First-principles data

At the PET-OMat-S (machine-learned potential) level, TaFePtPd (I-4m2, #119) (-1% biaxial strain in the (001) plane) shows a volume per atom of 15 A^3/atom.
At the HISS level, L21 VRu₂Ga (remark: doubtful) shows a computed VBM–CBM gap of 0.5 eV.
At the MS2 level, Ru (ruthenium) (+1% uniaxial strain along [1-100]) shows a D(E) averaged from about 0.2 eV below to about 0.2 eV above EF of 0.792 states/eV per atom and an average Fermi velocity of 6.518 10⁵ m/s.
At the DFT-HSE06 level, SrTaNO₂ (I4cm, #108) shows a formation energy of -2.5 eV per atom.
At the DFT-PBEsol level, CsMgAgS₂ (Cmme, #67) shows a me* of 0.41 m₀.
According to DFT-r2SCAN, Na₂ScInI₆ (R3, #146) has a low-frequency dielectric constant of 12.
At the DFT (LDA) level, Nb₆Ga₂C (P4/mmm, #123) shows a D(E) averaged from about 0.2 eV below to about 0.2 eV above EF of 0.660 states/eV per atom.
At the DFT-r2SCAN level, Ag₂B (Pnnm, #58) shows a D(E) averaged from about 0.2 eV below to about 0.2 eV above EF of 0.397 states/eV per atom, a ħω_p (directional average) of 6.547 eV and an orientation-averaged ρλ product of 9.997 10⁻¹⁶ Ω m².